Crystal & Space group & System & Theory & Calculated band gap [eV] \\
\hline
ZnSnO2 & P21/m & - & mBJ & 1.82 \\
NaAgB2Se4 & I422, No. 97 & at 8 GPa & HSE06@PBE & 1.71 \\